Relaxed structures from a DFT study of a Si vacancy near the interface of HfO2 on Si(001)

They can include metastable forms and reference structures, such as a clean host or a free molecule. Learned potentials proposed many of the starting structures, and made any amorphous part.

A periodic cell (H4Hf39O90Si103, charge -1, net moment 1 μB), relaxed in HSE06:
236
Lattice="10.8885 0 0 0 10.8885 0 -0.3885 -0.5417 31.6355" pbc="T T T"
O 1.37 9.301 0.231
O 1.215 4.103 0.307
Si 7.654 8.333 0.408
Si 0.2 10.433 0.441
Si 5.394 10.666 0.474
Si 2.439 3.046 0.574
Si 0.034 5.165 0.704
Si 7.47 3.11 0.82
Si 5.867 4.915 0.768
Si 2.427 8.175 0.775
Si 1.274 1.276 1.699
Si 9.348 9.425 1.718
Si 6.563 1.256 1.93
Si 6.722 6.749 1.935
Si 9.332 4.01 1.958
Si 4.003 4.069 1.968
Si 3.983 9.445 1.953
Si 1.208 6.693 2.075
Si 10.758 2.57 3.149
Si 2.583 -0.024 3.2
Si 10.64 8.107 3.239
Si 8.025 10.741 3.205
Si 5.231 2.617 3.319
Si 8.074 5.438 3.349
Si 5.335 8.056 3.32
Si 2.699 5.41 3.39
Si 9.39 1.245 4.529
Si 1.232 3.969 4.537
Si 1.194 9.473 4.532
Si 6.628 4.029 4.617
Si 3.9 1.264 4.656
Si 9.382 6.796 4.719
Si 6.734 9.334 4.71
Si 4.088 6.72 4.815
Si 5.319 -0.099 5.937
Si 10.726 -0.071 5.917
Si 8.026 2.63 5.865
Si 10.784 5.363 5.9
Si 2.56 8.118 5.932
Si 2.536 2.651 5.961
Si 5.523 5.362 6.251
Si 7.986 7.916 6.257
Si 9.245 4.141 7.186
Si 6.637 1.322 7.278
Si 1.101 1.366 7.277
Si 3.901 4.021 7.296
Si 1.192 6.76 7.297
Si 3.879 9.513 7.278
Si 9.363 9.49 7.295
Si 7.608 5.731 8.013
Si 2.494 0.005 8.609
Si 7.989 -0.029 8.644
Si 5.252 2.672 8.647
Si 10.611 2.782 8.598
Si 10.696 8.13 8.647
Si 5.216 8.167 8.649
Si 2.549 5.406 8.653
Si 6.631 4.24 9.749
Si 9.152 6.742 9.771
Si 3.845 1.333 9.986
Si 9.317 1.395 9.971
Si 1.119 4.076 9.984
Si 3.898 6.792 10.003
Si 1.175 9.516 9.967
Si 6.569 9.52 9.987
Si 7.955 2.867 11.204
Si 10.714 0.027 11.293
Si 2.489 2.704 11.342
Si 5.283 5.409 11.298
Si 10.586 5.464 11.251
Si 7.915 8.092 11.27
Si 2.525 8.175 11.331
Si 5.19 -0.008 11.35
Si 6.545 1.513 12.53
Si 9.299 9.515 12.515
Si 1.143 6.792 12.623
Si 1.155 1.349 12.747
Si 3.893 4.064 12.653
Si 9.315 4.101 12.706
Si 6.589 6.753 12.733
Si 3.85 9.503 12.752
Si 7.941 0.097 13.719
Si 10.637 8.181 13.895
Si 2.577 5.444 14.002
Si 2.506 -0.006 14.145
Si 5.225 2.734 14.069
Si -0.172 2.765 14.096
Si 7.958 5.403 14.139
Si 5.192 8.101 14.087
Si 6.647 9.636 15.084
Si 9.206 1.343 15.234
Si 9.43 6.797 15.358
Si 1.075 9.439 15.37
Si 3.933 1.331 15.508
Si 1.275 4.121 15.453
Si 6.554 4.057 15.541
Si 3.874 6.735 15.559
Si 8.084 8.39 16.372
Si 10.294 -0.258 16.514
Si 1.949 7.637 16.592
Si 5.521 0.013 16.701
Si 7.644 2.319 16.705
Si 0.299 5.888 16.667
Si 2.883 2.989 16.836
Si 5.107 5.23 17.051
O 9.143 9.524 17.164
O 6.605 1.139 17.265
O 6.953 7.72 17.288
O 4 4.042 17.52
H 8.345 2.858 17.898
O 4.985 9.936 17.94
O 10.575 0.433 17.989
H 2.165 8.069 17.993
O 2.317 2.337 18.227
O -0.053 5.434 18.181
O 5.703 5.79 18.479
Hf 5.97 8.016 19.003
Hf 9.22 10.241 19.282
Hf 0.993 1.412 19.424
O 7.718 8.981 19.402
O 1.676 10.321 19.527
O 3.906 7.923 19.571
Hf 3.684 10.029 19.691
O 10.571 2.851 19.772
O 8.075 0.897 19.883
O 4.324 1.094 19.938
Hf 10.119 4.87 19.939
O 8.581 6.156 19.858
O 5.967 3.032 20.053
Hf 3.934 3.198 20.21
O 10.103 8.769 20.305
Hf 6.831 4.972 20.449
O 2.484 4.596 20.485
O 8.508 3.788 20.637
O 5.492 9.762 20.614
O 6.514 7.131 20.713
O 10.486 0.395 20.754
Hf 6.239 0.926 20.779
O 2.084 2.009 21.037
O 4.817 5.083 21.051
Hf 3.345 6.647 21.134
Hf 8.371 7.863 21.164
Hf 9.215 2.023 21.363
O 0.336 5.291 21.534
Hf 0.854 9.603 21.465
O 1.52 7.667 21.575
O 2.943 10.098 21.618
O 7.625 9.892 21.895
O 7.328 1.942 22.196
O 4.027 2.914 22.235
Hf 1.66 3.832 22.276
O 4.429 7.697 22.325
O 9.144 6.382 22.43
O 6.905 4.957 22.496
O 5.241 0.497 22.645
O -0.224 2.834 22.552
Hf 3.191 0.884 22.737
Hf 5.706 9.14 22.759
O 3.042 5.466 22.933
O 10.205 8.761 22.859
Hf 0.167 6.786 22.999
O 1.094 -0.212 23.249
Hf 5.015 4.556 23.224
O 7.416 7.971 23.245
O 9.24 0.77 23.409
O 2.038 2.281 23.665
Hf 8.627 9.762 23.722
Hf 7.853 6.019 24.03
Hf 0.215 1.5 24.088
Hf 6.793 1.502 24.112
O 0.876 5.065 24.064
O 1.649 7.752 24.348
O 5.94 3.24 24.396
O 6.685 10.372 24.418
O 3.326 -0.232 24.493
O 5.759 5.999 24.527
O 9.952 6.662 24.849
O 4.994 8.6 24.769
Hf 2.624 6.018 24.957
O 3.681 4.276 25.094
O 8.566 4.427 25.244
Hf 1.679 9.6 25.27
O 0.268 2.874 25.549
O 5.162 1.336 25.641
O 8.862 9.618 25.714
O 0.75 0.423 25.788
O 7.999 1.526 25.784
Hf 10.54 4.819 25.788
O 7.678 7.057 25.848
Hf 4.798 10.277 25.915
Hf 5.706 7.265 26.118
Hf 4.423 3.022 26.399
O 3.688 6.842 26.496
O 1.439 5.687 26.561
Hf 9.441 7.782 26.581
O 0.362 8.74 26.721
O 3.069 9.513 26.791
Hf 7.851 3.282 26.901
O 5.992 4.169 26.923
O 6.239 9.188 27.065
Hf 8.046 -0.143 27.343
Hf 0.523 1.836 27.369
O 2.556 2.7 27.351
O 9.831 3.406 27.382
O 9.928 6.006 27.533
O 9.859 0.506 27.876
O 4.538 0.293 27.983
O 7.155 1.685 28.069
Hf 2.402 6.668 28.145
O 6.147 6.719 28.131
O 8.942 8.913 28.221
O 1.471 0.222 28.556
O 3.734 5.269 28.692
Hf -0.034 9.728 28.704
O 4.78 2.928 28.781
O 7.873 4.316 28.774
Hf 3.15 9.929 28.83
Hf 5.899 4.869 28.922
O 1.664 8.459 28.991
O 0.584 2.98 29.099
Hf 10.156 4.641 29.056
O 6.963 -0.474 29.202
Hf 2.56 3.605 29.181
O 1.266 5.361 29.191
O 4.367 8.396 29.228
Hf 6.357 8.458 29.216
Hf 5.681 1.145 29.316
O 7.481 7.319 30.505
O 10.283 10.19 30.545
O 4.474 -0.073 30.682
O 2.811 2.423 30.77
O 5.421 4.787 30.835
H 7.267 2.212 30.969
O 9.87 5.127 30.953
H 2.674 6.958 31.242
O 6.106 8.975 31.589

A periodic cell (H4Hf39O90Si103, charge -2), relaxed in HSE06:
236
Lattice="10.8885 0 0 0 10.8885 0 -0.3885 -0.5417 31.6355" pbc="T T T"
O 1.265 9.389 0.205
O 1.134 4.181 0.29
Si 7.593 8.428 0.435
Si 0.11 10.536 0.447
Si 5.3 10.724 0.452
Si 2.348 3.12 0.602
Si 10.815 5.221 0.682
Si 2.323 8.258 0.744
Si 7.361 3.218 0.802
Si 5.759 5.016 0.774
Si 1.168 1.37 1.748
Si 9.261 9.566 1.753
Si 6.457 1.359 1.878
Si 6.654 6.83 1.929
Si 3.866 9.539 1.917
Si 9.246 4.066 1.961
Si 3.885 4.16 2.002
Si 1.069 6.782 2.014
Si 2.495 0.059 3.217
Si 7.958 0.079 3.199
Si 10.651 2.66 3.232
Si 10.565 8.203 3.233
Si 5.144 2.687 3.314
Si 8 5.506 3.343
Si 5.235 8.161 3.251
Si 2.462 5.472 3.374
Si 6.612 9.557 4.55
Si 6.573 4.069 4.602
Si 3.857 6.842 4.643
Si 1.092 9.579 4.557
Si 3.797 1.359 4.676
Si 9.253 1.455 4.691
Si 1.016 4.09 4.694
Si 9.349 6.847 4.695
Si 5.243 -0.013 5.933
Si 5.24 5.455 5.948
Si 2.474 8.203 5.93
Si 7.919 8.181 5.95
Si 10.632 0.028 5.963
Si 2.441 2.739 6.004
Si 7.968 2.93 6.137
Si 10.493 5.423 6.173
Si 6.624 1.344 7.274
Si 3.903 4.055 7.318
Si 6.836 6.574 7.27
Si 1.177 6.777 7.292
Si 3.914 9.478 7.275
Si 9.331 9.485 7.317
Si 1.031 1.437 7.353
Si 8.714 4.709 7.95
Si 2.512 -0.007 8.601
Si 5.352 8.016 8.553
Si 7.988 -0.025 8.66
Si 5.292 2.674 8.666
Si 10.49 2.903 8.67
Si 2.541 5.405 8.672
Si 10.707 8.099 8.666
Si 6.91 4.048 9.727
Si 9.378 6.479 9.767
Si 3.91 1.274 9.977
Si 9.4 1.318 10.01
Si 1.193 3.989 10.025
Si 4.002 6.72 9.979
Si 6.639 9.405 9.955
Si 1.24 9.459 9.962
Si 5.457 5.303 11.201
Si 8.02 7.913 11.17
Si -0.095 -0.066 11.309
Si 5.263 -0.111 11.321
Si 8.026 2.698 11.302
Si 2.62 8.095 11.311
Si 2.583 2.622 11.357
Si -0.128 5.387 11.358
Si 9.382 9.361 12.463
Si 6.614 1.356 12.577
Si 4.039 3.981 12.612
Si 9.405 4.008 12.733
Si 1.296 6.719 12.679
Si 6.683 6.655 12.696
Si 3.92 9.431 12.745
Si 1.231 1.274 12.755
Si 8.025 -0.068 13.71
Si -0.157 8.093 13.897
Si 2.724 5.346 14.007
Si 5.308 2.635 14.077
Si -0.09 2.676 14.117
Si 8.036 5.318 14.14
Si 5.278 8.007 14.056
Si 2.579 -0.081 14.152
Si 6.719 9.522 15.099
Si 9.278 1.228 15.206
Si 9.511 6.716 15.355
Si 1.149 9.368 15.38
Si 3.998 1.256 15.526
Si 1.37 4.043 15.451
Si 6.635 3.968 15.549
Si 3.979 6.652 15.562
Si 8.166 8.297 16.39
Si 10.363 10.553 16.521
Si 2.036 7.556 16.577
Si 5.591 -0.07 16.698
Si 7.728 2.217 16.684
Si 0.381 5.815 16.656
Si 2.955 2.924 16.852
Si 5.189 5.151 17.062
O 9.214 9.447 17.185
O 6.687 1.043 17.265
O 7.051 7.627 17.328
O 4.074 3.973 17.552
H 8.451 2.739 17.872
O 10.616 0.393 17.99
H 2.246 7.979 17.982
O 5.049 9.865 17.955
O 0.007 5.387 18.178
O 2.373 2.305 18.258
O 5.767 5.724 18.497
Hf 6.004 7.982 18.985
Hf 9.243 10.22 19.275
Hf 1.017 1.385 19.422
O 7.727 8.98 19.412
O 1.705 10.294 19.537
O 3.937 7.891 19.576
Hf 3.715 9.999 19.697
O 10.6 2.83 19.772
O 8.102 0.88 19.884
O 4.353 1.066 19.933
Hf 10.15 4.853 19.928
O 8.619 6.149 19.867
O 5.984 3.009 20.064
Hf 3.951 3.173 20.193
O 10.116 8.756 20.314
Hf 6.848 4.956 20.436
O 2.499 4.573 20.483
O 8.529 3.772 20.618
O 5.502 9.743 20.641
O 6.536 7.111 20.705
O 10.508 0.378 20.753
Hf 6.267 0.899 20.782
O 2.104 1.982 21.042
O 4.831 5.067 21.046
Hf 3.365 6.63 21.137
Hf 8.383 7.849 21.163
Hf 9.236 2.011 21.353
O 0.35 5.283 21.533
Hf 0.875 9.592 21.47
O 1.536 7.655 21.579
O 2.967 10.082 21.626
O 7.625 9.906 21.906
O 7.352 1.932 22.191
O 4.035 2.908 22.233
Hf 1.679 3.821 22.272
O 4.45 7.675 22.33
O 9.155 6.38 22.44
O -0.207 2.826 22.546
O 6.917 4.965 22.49
O 5.254 0.502 22.65
Hf 3.203 0.882 22.734
Hf 5.708 9.138 22.769
O 3.05 5.45 22.938
O 10.215 8.759 22.869
Hf 0.177 6.779 23.002
O 1.105 -0.214 23.246
Hf 5.032 4.549 23.219
O 7.42 7.972 23.24
O 9.258 0.763 23.411
O 2.05 2.277 23.671
Hf 8.633 9.762 23.72
Hf 7.851 6.024 24.031
Hf 0.226 1.498 24.087
Hf 6.791 1.502 24.101
O 0.878 5.061 24.067
O 5.991 3.255 24.375
O 1.657 7.742 24.351
O 6.681 10.37 24.43
O 3.327 -0.24 24.488
O 5.754 6 24.53
O 4.989 8.602 24.776
O 9.952 6.666 24.853
Hf 2.628 6.004 24.962
O 3.685 4.258 25.108
O 8.558 4.437 25.241
Hf 1.675 9.595 25.273
O 0.261 2.877 25.548
O 5.136 1.358 25.62
O 8.855 9.624 25.715
O 0.752 0.426 25.789
O 7.987 1.525 25.781
Hf 10.531 4.823 25.788
O 7.673 7.067 25.848
Hf 4.792 10.289 25.911
Hf 5.7 7.268 26.122
Hf 4.381 3.009 26.437
O 3.678 6.849 26.496
O 1.431 5.688 26.564
Hf 9.44 7.794 26.582
O 0.359 8.744 26.716
O 3.06 9.524 26.788
Hf 7.818 3.291 26.884
O 5.953 4.169 26.927
O 6.228 9.197 27.07
Hf 8.027 -0.139 27.337
Hf 0.497 1.842 27.369
O 2.525 2.704 27.374
O 9.799 3.408 27.37
O 9.912 6.011 27.525
O 9.838 0.514 27.868
O 4.521 0.318 27.965
O 7.127 1.691 28.054
Hf 2.383 6.689 28.147
O 6.133 6.729 28.143
O 8.938 8.924 28.223
O 1.446 0.239 28.559
O 3.7 5.274 28.675
Hf -0.062 9.75 28.738
O 4.751 2.938 28.806
O 7.839 4.324 28.757
Hf 3.13 9.954 28.831
Hf 5.865 4.878 28.927
Hf 10.12 4.649 29.046
O 1.633 8.486 28.997
O 0.546 2.995 29.095
O 6.94 -0.463 29.205
Hf 2.514 3.628 29.202
O 1.234 5.383 29.196
O 4.322 8.395 29.204
Hf 6.316 8.476 29.226
Hf 5.665 1.159 29.315
O 7.463 7.409 30.537
O 10.214 10.298 30.541
O 4.394 -0.054 30.628
O 2.739 2.47 30.803
O 5.34 4.872 30.829
H 7.146 2.34 30.938
O 9.766 5.151 30.916
H 2.583 7.057 31.21
O 6.012 9.024 31.579

A periodic cell (H4Hf39O90Si103, charge -3, net moment 1 μB), relaxed in HSE06:
236
Lattice="10.8885 0 0 0 10.8885 0 -0.3885 -0.5417 31.6355" pbc="T T T"
O 1.271 9.286 0.198
O 1.151 4.097 0.288
Si 7.581 8.328 0.416
Si 0.124 10.438 0.45
Si 5.303 10.653 0.455
Si 2.372 3.037 0.585
Si 10.836 5.139 0.692
Si 7.378 3.123 0.798
Si 5.779 4.927 0.767
Si 2.327 8.168 0.767
Si 1.199 1.274 1.724
Si 9.27 9.425 1.73
Si 6.48 1.264 1.89
Si 6.646 6.746 1.939
Si 3.88 9.454 1.928
Si 9.259 3.978 1.958
Si 3.918 4.07 1.986
Si 1.078 6.688 2.044
Si 2.508 -0.026 3.227
Si 10.677 2.553 3.194
Si 7.953 10.785 3.179
Si 5.176 2.615 3.326
Si 8.005 5.418 3.344
Si 5.233 8.072 3.283
Si 10.55 8.087 3.269
Si 2.514 5.383 3.359
Si 9.3 1.249 4.586
Si 1.097 3.965 4.629
Si 6.59 4.011 4.637
Si 6.629 9.409 4.626
Si 1.104 9.469 4.557
Si 3.839 1.273 4.673
Si 3.867 6.749 4.683
Si 9.314 6.735 4.75
Si 5.261 -0.086 5.963
Si 7.988 2.646 5.974
Si 2.491 2.652 6.001
Si 5.238 5.385 6.022
Si 2.456 8.114 5.968
Si 10.644 10.784 5.968
Si 10.613 5.294 6.075
Si 7.882 8.006 6.102
Si 1.134 1.272 7.311
Si 6.578 1.321 7.331
Si 3.866 9.461 7.297
Si 3.9 3.984 7.359
Si 1.129 6.71 7.351
Si 9.297 9.416 7.359
Si 9.149 4.03 7.505
Si 6.623 6.548 7.545
Si 2.541 -0.043 8.649
Si 10.687 2.665 8.634
Si 5.224 8.088 8.635
Si 7.968 -0.042 8.682
Si 5.455 2.859 8.749
Si 2.553 5.393 8.698
Si 10.598 8.002 8.732
Si 7.417 4.766 9.3
Si 3.948 1.383 9.923
Si 9.354 1.342 10.023
Si 1.155 4.024 10.028
Si 9.155 6.534 9.977
Si 1.171 9.444 9.969
Si 6.58 9.46 10.008
Si 3.941 6.748 10.064
Si 8.029 2.973 11.087
Si 5.519 5.352 11.134
Si -0.121 -0.019 11.315
Si 5.241 0.011 11.329
Si 2.59 2.692 11.348
Si 7.949 8.056 11.33
Si 10.705 5.426 11.384
Si 2.564 8.151 11.351
Si 6.637 1.567 12.451
Si 9.339 9.498 12.54
Si 4.039 4.11 12.577
Si 1.222 1.341 12.744
Si 9.375 4.038 12.741
Si 6.585 6.722 12.743
Si 1.245 6.774 12.7
Si 3.899 9.516 12.745
Si 7.985 0.13 13.69
Si 10.685 8.163 13.917
Si 5.294 2.737 14.029
Si 2.706 5.419 14.016
Si -0.097 2.742 14.129
Si 8.002 5.384 14.128
Si 5.237 8.106 14.1
Si 2.558 -0.008 14.153
Si 6.701 9.654 15.07
Si 9.255 1.332 15.239
Si 9.47 6.772 15.362
Si 1.129 9.434 15.382
Si 3.998 1.341 15.504
Si 6.606 4.039 15.541
Si 1.362 4.112 15.466
Si 3.942 6.737 15.593
Si 8.133 8.387 16.353
Si 10.337 -0.27 16.508
Si 1.994 7.625 16.603
Si 5.58 0.014 16.7
Si 7.695 2.311 16.712
Si 0.351 5.877 16.659
Si 2.957 2.995 16.859
Si 5.176 5.22 17.065
O 9.19 9.512 17.184
O 6.66 1.13 17.302
O 7.001 7.734 17.29
O 4.073 4.036 17.601
H 8.39 2.855 17.909
O 10.607 0.439 17.993
H 2.175 8.053 18.013
O 5.035 9.935 17.958
O -0.009 5.436 18.189
O 2.395 2.357 18.28
O 5.788 5.784 18.501
Hf 6.003 8.025 18.976
Hf 9.241 10.247 19.267
Hf 1.012 1.415 19.405
O 7.733 8.998 19.415
O 1.703 10.329 19.532
O 3.936 7.927 19.576
Hf 3.713 10.03 19.681
O 10.597 2.861 19.773
O 8.095 0.901 19.888
O 4.332 1.101 19.946
Hf 10.143 4.883 19.924
O 8.61 6.177 19.866
O 5.971 3.038 20.059
Hf 3.931 3.207 20.144
O 10.12 8.783 20.309
Hf 6.84 4.994 20.419
O 2.489 4.605 20.476
O 8.518 3.799 20.607
O 5.503 9.785 20.635
O 6.533 7.151 20.712
O 10.507 0.407 20.751
Hf 6.253 0.953 20.769
O 2.086 2.009 21.038
O 4.824 5.1 21.029
Hf 3.362 6.657 21.128
Hf 8.384 7.874 21.163
Hf 9.234 2.041 21.339
O 0.348 5.299 21.535
Hf 0.872 9.616 21.459
O 1.531 7.677 21.576
O 2.962 10.107 21.619
O 7.636 9.9 21.909
O 7.355 1.956 22.187
O 4.018 2.94 22.208
Hf 1.683 3.835 22.262
O 4.443 7.702 22.327
O 9.154 6.392 22.439
O -0.213 2.841 22.548
O 6.909 4.981 22.48
O 5.259 0.535 22.646
Hf 3.208 0.909 22.713
Hf 5.715 9.154 22.753
O 3.05 5.471 22.932
O 10.213 8.768 22.868
Hf 0.177 6.791 22.997
O 1.096 -0.206 23.245
Hf 5.025 4.559 23.199
O 7.418 7.977 23.252
O 9.245 0.776 23.427
O 2.05 2.288 23.665
Hf 8.633 9.768 23.724
Hf 7.851 6.026 24.025
Hf 0.225 1.509 24.079
Hf 6.8 1.509 24.095
O 0.88 5.07 24.067
O 1.658 7.751 24.349
O 5.966 3.249 24.356
O 6.677 10.379 24.417
O 3.329 -0.222 24.478
O 5.755 6 24.525
O 4.99 8.608 24.769
O 9.954 6.667 24.852
Hf 2.628 6.011 24.96
O 3.683 4.268 25.102
O 8.561 4.433 25.245
Hf 1.677 9.607 25.259
O 0.266 2.881 25.546
O 5.15 1.357 25.635
O 8.84 9.619 25.721
O 0.749 0.432 25.784
O 7.983 1.522 25.791
Hf 10.538 4.827 25.787
O 7.676 7.06 25.848
Hf 4.789 10.29 25.905
Hf 5.703 7.272 26.111
Hf 4.392 3.015 26.423
O 3.685 6.849 26.494
O 1.44 5.693 26.567
Hf 9.442 7.789 26.579
O 0.351 8.755 26.702
O 3.056 9.529 26.778
Hf 7.834 3.279 26.894
O 5.972 4.155 26.925
O 6.223 9.19 27.069
Hf 8.027 -0.153 27.351
Hf 0.504 1.836 27.364
O 2.535 2.695 27.365
O 9.815 3.405 27.374
O 9.921 6.01 27.529
O 9.841 0.509 27.873
O 4.528 0.296 27.976
O 7.14 1.675 28.077
O 6.132 6.714 28.129
Hf 2.415 6.683 28.156
O 8.941 8.915 28.224
O 1.452 0.229 28.556
O 3.723 5.253 28.67
Hf -0.056 9.736 28.726
O 4.763 2.918 28.795
O 7.854 4.312 28.761
Hf 3.129 9.943 28.83
Hf 5.883 4.864 28.927
Hf 10.148 4.642 29.049
O 1.631 8.472 28.985
O 0.564 2.984 29.093
O 6.936 -0.492 29.212
Hf 2.536 3.607 29.198
O 1.258 5.37 29.197
O 4.292 8.343 29.172
Hf 6.293 8.448 29.227
Hf 5.671 1.14 29.328
O 7.422 7.318 30.506
O 10.231 10.227 30.546
O 4.398 -0.117 30.627
O 2.759 2.418 30.779
O 5.358 4.806 30.826
H 7.165 2.248 30.93
O 9.796 5.096 30.928
H 2.584 6.95 31.238
O 6.013 8.952 31.561

A periodic cell (H4Hf39O90Si103, charge -2), relaxed in HSE06:
236
Lattice="10.8885 0 0 0 10.8885 0 -0.3885 -0.5417 31.6355" pbc="T T T"
O 1.362 9.288 0.212
O 1.222 4.092 0.282
Si 7.651 8.317 0.401
Si 0.2 10.428 0.442
Si 5.381 10.647 0.466
Si 2.441 3.03 0.567
Si 0.037 5.148 0.698
Si 7.462 3.1 0.806
Si 5.861 4.904 0.769
Si 2.425 8.167 0.759
Si 1.276 1.264 1.705
Si 9.349 9.416 1.711
Si 6.562 1.238 1.909
Si 9.337 3.986 1.944
Si 6.72 6.737 1.93
Si 3.972 9.436 1.948
Si 4 4.044 1.968
Si 1.212 6.679 2.054
Si 2.583 -0.035 3.213
Si 10.756 2.555 3.156
Si 10.66 8.098 3.227
Si 8.029 10.738 3.197
Si 5.231 2.584 3.314
Si 8.08 5.418 3.333
Si 5.328 8.05 3.31
Si 2.682 5.387 3.377
Si 9.384 1.24 4.543
Si 1.223 3.956 4.552
Si 6.633 3.999 4.594
Si 1.202 9.461 4.553
Si 3.906 1.238 4.678
Si 9.413 6.773 4.687
Si 6.734 9.335 4.689
Si 4.057 6.709 4.782
Si 10.716 -0.088 5.93
Si 8.041 2.65 5.891
Si 10.762 5.335 5.926
Si 2.539 2.64 5.97
Si 2.576 8.105 5.96
Si 5.327 10.757 5.965
Si 5.502 5.36 6.176
Si 7.995 7.889 6.185
Si 9.133 4.248 7.232
Si 1.118 1.337 7.292
Si 6.637 1.326 7.285
Si 3.903 4.029 7.298
Si 1.178 6.751 7.307
Si 4.002 9.378 7.34
Si 9.342 9.464 7.299
Si 7.264 6.063 7.929
Si 2.551 -0.057 8.601
Si 10.58 2.805 8.56
Si 7.968 -0.048 8.656
Si 5.256 2.69 8.661
Si 2.553 5.416 8.67
Si 5.445 7.908 8.65
Si 10.674 8.117 8.669
Si 6.606 4.324 9.723
Si 9.088 6.752 9.775
Si 3.835 1.338 9.978
Si 9.299 1.414 9.953
Si 1.09 4.082 9.972
Si 3.897 6.815 10.031
Si 1.164 9.524 9.962
Si 6.538 9.495 10.001
Si 7.928 2.906 11.168
Si 10.56 5.488 11.235
Si 5.177 0 11.346
Si 10.699 0.048 11.281
Si 2.467 2.712 11.332
Si 5.248 5.403 11.327
Si 7.919 8.122 11.304
Si 2.505 8.187 11.338
Si 6.538 1.531 12.513
Si 9.299 9.542 12.532
Si 1.128 6.795 12.622
Si 1.142 1.358 12.745
Si 3.868 4.06 12.67
Si 9.3 4.113 12.693
Si 6.575 6.761 12.737
Si 3.836 9.516 12.756
Si 7.935 0.126 13.721
Si 10.634 8.192 13.898
Si 2.562 5.451 14.013
Si 2.493 0.006 14.15
Si 5.214 2.733 14.07
Si 10.704 2.779 14.093
Si 7.947 5.411 14.137
Si 5.181 8.112 14.092
Si 6.64 9.653 15.081
Si 9.197 1.363 15.244
Si 9.421 6.806 15.357
Si 1.07 9.447 15.378
Si 3.924 1.336 15.519
Si 1.263 4.13 15.465
Si 6.543 4.062 15.541
Si 3.866 6.743 15.567
Si 8.078 8.402 16.365
Si 10.286 -0.246 16.513
Si 1.94 7.645 16.602
Si 5.518 0.02 16.706
Si 7.631 2.332 16.714
Si 0.288 5.9 16.672
Si 2.88 3.002 16.846
Si 5.104 5.238 17.056
O 9.134 9.537 17.172
O 6.597 1.147 17.282
O 6.954 7.731 17.292
O 3.999 4.05 17.548
H 8.321 2.877 17.912
O 10.571 0.442 17.995
H 2.149 8.073 18.006
O 4.989 9.938 17.952
O -0.063 5.45 18.193
O 2.324 2.356 18.252
O 5.709 5.796 18.487
Hf 5.968 8.024 18.996
Hf 9.212 10.248 19.279
Hf 0.985 1.418 19.422
O 7.711 8.99 19.409
O 1.673 10.33 19.532
O 3.903 7.931 19.576
Hf 3.682 10.035 19.69
O 10.565 2.86 19.776
O 8.068 0.904 19.889
O 4.313 1.103 19.943
Hf 10.112 4.879 19.942
O 8.574 6.166 19.864
O 5.955 3.039 20.057
Hf 3.918 3.207 20.187
O 10.097 8.779 20.308
Hf 6.821 4.985 20.441
O 2.475 4.607 20.484
O 8.497 3.796 20.634
O 5.485 9.778 20.624
O 6.507 7.143 20.716
O 10.48 0.404 20.757
Hf 6.23 0.944 20.779
O 2.073 2.016 21.04
O 4.808 5.094 21.047
Hf 3.342 6.657 21.135
Hf 8.364 7.87 21.166
Hf 9.21 2.033 21.361
O 0.331 5.298 21.538
Hf 0.85 9.612 21.465
O 1.515 7.675 21.575
O 2.939 10.105 21.621
O 7.624 9.894 21.899
O 7.325 1.952 22.2
O 4.012 2.93 22.226
Hf 1.66 3.839 22.276
O 4.424 7.706 22.33
O 9.141 6.389 22.434
O 6.896 4.965 22.494
O 5.237 0.515 22.648
O -0.23 2.842 22.554
Hf 3.187 0.896 22.732
Hf 5.703 9.149 22.759
O 3.037 5.475 22.934
O 10.203 8.768 22.864
Hf 0.164 6.793 23.001
O 1.089 -0.202 23.248
Hf 5.007 4.563 23.218
O 7.41 7.975 23.25
O 9.235 0.775 23.414
O 2.034 2.288 23.667
Hf 8.623 9.768 23.724
Hf 7.848 6.022 24.031
Hf 0.211 1.508 24.087
Hf 6.788 1.507 24.115
O 0.874 5.073 24.067
O 1.648 7.759 24.348
O 5.921 3.24 24.391
O 6.68 10.379 24.413
O 3.324 -0.222 24.491
O 5.756 6.003 24.529
O 4.991 8.608 24.772
O 9.95 6.668 24.852
Hf 2.622 6.026 24.962
O 3.676 4.285 25.096
O 8.564 4.431 25.247
Hf 1.676 9.608 25.27
O 0.267 2.882 25.548
O 5.164 1.339 25.652
O 8.851 9.623 25.717
O 0.746 0.431 25.786
O 7.993 1.531 25.787
Hf 10.541 4.828 25.791
O 7.678 7.061 25.848
Hf 4.789 10.281 25.921
Hf 5.707 7.271 26.119
Hf 4.425 3.03 26.397
O 3.689 6.851 26.496
O 1.44 5.699 26.567
Hf 9.441 7.788 26.582
O 0.356 8.751 26.712
O 3.06 9.524 26.791
Hf 7.855 3.284 26.908
O 5.998 4.17 26.922
O 6.233 9.19 27.068
O 2.558 2.703 27.349
Hf 8.042 -0.144 27.35
Hf 0.524 1.842 27.367
O 9.835 3.412 27.382
O 9.927 6.013 27.535
O 9.855 0.515 27.875
O 4.538 0.289 27.99
O 7.155 1.682 28.076
O 6.148 6.719 28.131
Hf 2.422 6.681 28.157
O 8.945 8.92 28.222
O 1.471 0.229 28.552
O 3.742 5.264 28.686
Hf -0.037 9.736 28.708
O 4.783 2.925 28.775
O 7.875 4.315 28.774
Hf 3.147 9.937 28.843
Hf 5.903 4.868 28.926
O 1.654 8.468 28.987
O 0.59 2.985 29.095
Hf 10.17 4.648 29.058
O 6.956 -0.481 29.207
Hf 2.566 3.604 29.183
O 1.276 5.368 29.192
O 4.334 8.365 29.194
Hf 6.334 8.454 29.226
Hf 5.683 1.145 29.326
O 7.475 7.309 30.491
O 10.288 10.202 30.544
O 4.454 -0.107 30.66
O 2.815 2.405 30.758
O 5.412 4.778 30.831
H 7.236 2.207 30.945
O 9.869 5.118 30.948
H 2.681 6.967 31.219
O 6.086 8.948 31.563
